Rb2GaAlSn4 (space group Cc)
functional: r2SCAN meta-GGA
volume: 31 Å³ per atom

BiSn2O6 (space group P4_2/mnm, #136)
functional: r2SCAN meta-GGA
volume: 13 Å³ per atom

half-Heusler ZrCoSb(100) surface, no spin
functional: r2SCAN meta-GGA
E_surf: 2.0 J/m^2

Fe2Rh (space group I4/mmm, #139)
functional: G0W0@PBEsol
electron lifetime at 2 eV (G0W0 on PBEsol): 2.6 fs
electron IMFP at 2 eV from PBEsol-based G0W0: 1.2 nm
electron IMFP at 5 eV from PBEsol-based G0W0: 1.3 nm
G0W0/PBEsol hot-hole lifetime at 2 eV: 4.3 fs
hole IMFP at 2 eV from PBEsol-based G0W0: 0.9 nm
λ_maj/λ_min for 2 eV electrons (G0W0/PBEsol): 27.4